Computed values

clean α-Al$_{2}$O$_{3}$(1-102) surface, Cl atom (bonded to Al of the surface; accepting an H bond from O) of reacted HCl (split into Cl (on Al) and H (on O)), adsorbate coverage of 0.82 per nm²; HSE06 ΔSCF on r2SCAN+rVV10 geometries (remark: its lab check passed, but had no case like this; other products may be lower); binding energy E$_{b}$ of the chlorine 2p3/2 level with respect to the vacuum level of the surface without adsorbates (calibrated to one measured line) 203.56 eV
monoclinic ZrO$_{2}$ in #14, complex of a F atom occupying an O lattice site and a F interstitial, charge +1, spin 1/2, on the O site with 3 Zr at a mean 2.09 Å, about C1 symmetry, nucleus: F with 3 Zr at 2.23 to 2.25 Å, 1 F at 2.24 Å and 3 O at 2.44 to 2.54 Å, part of the defect, 3.53 Å from the atom with the most spin; r2SCAN on HSE06 geometries; Voronoi spin population of the atom 0.001 electrons
single layer of NbOI$_{2}$-type NbOBr$_{2}$, +2% uniaxial strain, metal-oxygen chain axis, other axis fixed, relaxed from polar start; DFT (r2SCAN) (remark: the same calculation in r2SCAN+rVV10 missed its lab check); metal polar displacement along the M–O chain axis 0.193 Å
non-crystalline In–Ga–Zn oxide with [In]:[Ga]:[Zn] = 5:1:6, In atom (with a share of the trapped electrons; neighbours O at 2.08, 2.16 and 2.55 Å; nearest metal Zn at 2.50 Å; 3.32 Å from the defect) at an O vacancy holding one H (charge -1; as H on metal; the missing O was bonded to 3 In and 1 Zn; nearest metals Zn at 1.7 Å, In at 1.9 Å, In at 2.7 Å, Zn at 3.1 Å and In at 3.2 Å); DFT (r2SCAN) (remark: a learned potential made the glass; metals trap two of the electrons, and in HSE06 such forms are almost never as stable as charge +1); Δn$_{s}$ in the atomic sphere relative to the same atom without the defect 0.26
diffusion of subsurface P toward the Rh(100) surface, 1.7 phosphorus atoms per square nanometre, from its most stable site 2.15 to 4.3 Å down to its most stable site on the surface; rev-vdW-DF2 (remark: not checked against measurements; a host atom moved far off its site; the saddle leads to a state with a displaced host atom); overall energy barrier without zero-point correction 0.52 eV; zero-point vibrational energy (ZPVE) correction to the barrier height -0.01 eV; pre-exp. factor (300 °C) 5.2e+12 s⁻¹
aqueous-phase Ge–Ge cleavage reaction of Ge(GeH$_{3}$)(OH)F-GeH$_{3}$ (a cluster model for Ge) with HF, 3 additional explicit H₂O, etchant at 1 mol L⁻¹, associative reaction path; ωB97M-V/C-PCM//B3LYP-D4 (remark: this method missed its lab check; the change with temperature is unreliable; ωB97M-V's barriers for Ge and SiGe are far above those from measured etch rates); log10 of the pseudo-first-order Eyring rate constant per bond in s⁻¹ at 80 °C and 1 mol/L etchant -10.8
amorphous In2O3, In atom (with a share of the trapped electrons; neighbours O at 2.14, 2.18, 2.19 and 2.24 Å; nearest metal In at 3.04 Å; 4.88 Å from the defect) at interstitial H (charge -1; as a hydroxyl; nearest metals In at 2.3 Å, In at 2.7 Å, In at 2.7 Å, In at 2.8 Å and In at 3.1 Å); DFT (r2SCAN) (remark: not checked against measurements; a learned potential made the glass; it may ionize in a larger cell; metals trap two of the electrons, and in HSE06 such forms are almost never as stable as charge +1; includes a lasting rearrangement of the glass; without the cell's charged background, about 0.2 eV higher per unit of positive charge; with the core hole its sign may differ); In 1s BE shift (initial state only) vs. mean In BE of the defect-free film 0.24 eV; defect-induced initial-state shift in the In 1s binding energy of the same atom 0.68 eV
bare Si(111), with adatoms and rest atoms (2×2), C atom (bonded to 2 H, C and S) of intact adsorbed EtSH, coverage 0.65 per nm²; PBEsol ΔSCF on r2SCAN+rVV10 geometries (remark: not checked against measurements; the real surface's full reconstruction is left out; at best metastable, as a reacted form is lower; less sure, as electrons probably drifted into a level that the hole pulls down); carbon 1s core-level binding energy shift relative to C with 2 H, C and S neighbours in gaseous EtSH -0.58 eV